Computed values

Crystal, Symmetry, Case, Functional, Result
In6Se3S5, R3m, "P at the S position (PS) (site 1 of 3), substituted fraction x = 1/10", HSE06 hybrid DFT, electronic DOS in a window of about ±0.4 eV centered on the Fermi energy 0.127 states/eV per atom
Ti3NbGe8, C222, "neutral Ti vacancy (VTi) (site 2 of 2), cell size N_atoms = 24", HSE06 hybrid DFT, electronic DOS in a window of about ±0.4 eV centered on the Fermi energy 0.322 states/eV per atom
TaZn7, Fm-3m, "Hg substituting for Zn (next to 12 Zn), 1 in 28", SG4, electronic DOS in a window of about ±0.4 eV centered on the Fermi energy 0.343 states/eV per atom
In5GaS8, I-4, "neutral In vacancy (VIn) (6-fold site), cell size N_atoms = 28", r2SCAN meta-GGA, electronic DOS in a window of about ±0.4 eV centered on the Fermi energy 0.107 states/eV per atom
Zr4Co7Ge6, Im-3m, "neutral Ge-on-Co antisite defect (GeCo) (6-fold site), cell size N_atoms = 34", DFT (PBEsol), electronic DOS in a window of about ±0.4 eV centered on the Fermi energy 0.720 states/eV per atom
rock-salt NbC, Fm-3m, -, OFR2, electronic DOS in a window of about ±0.4 eV centered on the Fermi energy 0.375 states/eV per atom
CuMn2Sn2, P2/c, -, r2SCAN meta-GGA, electronic DOS in a window of about ±0.4 eV centered on the Fermi energy 0.528 states/eV per atom; spin polarization around the Fermi energy -30.38 %; highest spin moment of any atom 3.596 Bohr magnetons
Cu3Au-type Ni3In, -, "Mn at the Ni position (MnNi), doped with 4.17% manganese", r2SCAN meta-GGA, electronic DOS in a window of about ±0.4 eV centered on the Fermi energy 0.722 states/eV per atom; spin polarization around the Fermi energy -43.20 %; total magnetization of the cell 10 Bohr magnetons; highest spin moment of any atom 3.784 Bohr magnetons